DFT results

compound  system  theory  remark  Ru 3d5/2 core-level shift with respect to the substrate line [eV]  initial-state contribution to the Ru 3d5/2 core-level shift relative to the substrate peak [eV]  final-state (screening) contribution to the Ru 3d5/2 binding energy shift from the substrate line [eV]
RuAl(110) (clean surface)  surface Ru atom (bonded to 6 Al and 4 Ru, and to Si of the adsorbate; level with the adsorbate-free surface's top heavy atom) beside reacted SiF4 (split into F3Si (on Ru) and F (on Al and Ru)), adsorbate coverage of 1.00 per nm²  r²SCAN ΔSCF on r²SCAN+rVV10 geometries  its lab check passed, but had no case like this; other products may be lower  0.24  0.20  0.04